Computed values

| Formula | Case | Functional | Remark | Result |
|---|---|---|---|---|
| isolated slab with 4 metal-atom layers built from bulk P42/nmc ZrO2 in the (110) orientation | 2 adsorbed H2O per face per 26 Å² surface unit cell, indices based on a 3.6 × 3.6 × 5.2 Å unit cell | PBEsol on r2SCAN+rVV10 geometries | the same calculation in r2SCAN+rVV10 missed its lab check | surface formation energy (mean of both faces, relative to the crystal and free H2O at 0 K) -0.29 J/m^2 |
| a free-standing (-111) film of 5 cation layers cut from monoclinic (P21/c) HfO2 | with 1 HF taken up on each face per 44 Å² cell | PBEsol on r2SCAN+rVV10 geometries | not checked against measurements | surface formation energy (mean of both faces, relative to the crystal and free HF at 0 K) 0.47 J/m^2; E_form from bulk monoclinic P21/c and free molecular HF at 0 K 127.9 meV per cation; E_ads per HF on the clean slab (negative if exothermic) -1.925 eV |